Simulation summary

mBEEF predicts that CoMg2In2 intermetallic in P4/mmm, No. 123 (remark: doubtful: the cell and its end members may not have kept one structure) has an energy of mixing from CoIn4 and CoMg4 in the Pm-3m structure of -88.42 meV/atom.